DFT results

Q: What does r²SCAN give for CoNi in R-3m?
A: The bulk elastic modulus is 224 GPa.

Q: What does r2SCAN+rVV10 give for AgCd2AlS4 in I-42m?
A: The bulk elastic modulus is 67 GPa.

Task: estimate the r²SCAN result for MgZr2N in R-3m.
Answer: bulk elastic modulus 97 GPa

Task: estimate the r2SCAN+rVV10 result for In4SbTe3 in I4/mmm.
Answer: bulk elastic modulus 53 GPa

Task: estimate the r2SCAN+rVV10 result for ZrSnTe in P4/nmm.
Answer: bulk elastic modulus 92 GPa

Q: What does r²SCAN give for CaCu2In in Pmma?
A: The bulk elastic modulus is 65 GPa.

Task: estimate the r2SCAN+U+rVV10 result for MnBr2 in P-3m1.
Answer: bulk elastic modulus 22 GPa
Experiment gives it a bulk modulus of 18.7 GPa.

Task: estimate the r2SCAN+D4 result for silicon disulfide in P21/c.
Answer: bulk elastic modulus 18 GPa

Task: estimate the r²SCAN result for Ho2Co3Ga5 in Ibam.
Answer: bulk elastic modulus 109 GPa

Task: estimate the r²SCAN result for Y3HfN4 in Cmmm.
Answer: bulk elastic modulus 196 GPa

Task: estimate the r²SCAN result for KSbP2S6 in P21.
Answer: bulk elastic modulus 15 GPa

Q: What does r2SCAN+rVV10 give for Ag2GeS3 in Cmc21?
A: The bulk elastic modulus is 58 GPa.